Calculated properties

Calculations on Sc2RuIrZn2 (Pm) with DFT (PBEsol) yield a V/N of 15.5 A^3/atom.
Calculations on V substituting for Nb in C15 NbCr2 (Fd-3m) (1 in 8) with v2-sregTM yield an average DOS within approximately ±0.4 eV of the Fermi level of 1.117 states/eV per atom.